Q: What does r2SCAN+rVV10 give for the cesium indium gallium iodide CsInGa2I8 in R-3?
A: The mean Bader effective charge QB of Cs is 0.85 e, the mean Bader effective charge QB of In is 0.67 e, the mean Bader effective charge QB of Ga is 1.05 e and the mean Bader effective charge QB of I is -0.45 e.

Q: What does r2SCAN+rVV10 give for Cs2NbI4F2 in I4/mmm?
A: The number of 2p electrons per fluorine atom in filled states is 5.5 and the F 2p-band center vs. VBM (occupied states) is -5.61 eV.